orthorhombic MgSn2Sr (space group Pnma) was studied in r²SCAN, where its imaginary dielectric function ε_2 (interband only) at 0.5 eV equals 20, its imaginary dielectric function ε_2 (interband only) at 0.75 eV equals 12, its imaginary dielectric function ε_2 (interband only) at 1 eV equals 15, its imaginary dielectric function ε_2 (interband only) at 1.25 eV equals 26, its imaginary dielectric function ε_2 (interband only) at 1.5 eV equals 19 and its imaginary dielectric function ε_2 (interband only) at 2 eV equals 21.